1. low-density a-InGaZnO<sub>4</sub> model with ρ = 5.53 g·cm⁻³, O atom (bonded to 2 In, 1 Ga and 1 Zn at 1.86 to 2.49 Å), defect-free, quenched sample 1: DFT (r2SCAN) (remark: such values missed their lab check; a learned potential made the glass) ¹⁷O NMR quadrupolar coupling parameter C_Q 3.69 MHz, η<sub>Q</sub> 0.59